Crystal	Symmetry	Case	Method	Paramagnetic DMFT band gap [eV]	Mass enhancement m*/m from DFT+DMFT	Linear specific-heat coefficient γ (DMFT, per f.u.) [mJ/(mol K²)]	Largest screened local moment along one axis from paramagnetic DMFT [μ_B]	Maximum instantaneous local moment along a single axis (DMFT) [μ_B]
KNi2Te2	I4/mmm, tetragonal	double counting: fixed, kelvin: 600	PBEsol+DMFT at 600 K with a fixed double counting, paramagnetic	0.0	1.8	24.5	0.3	1.02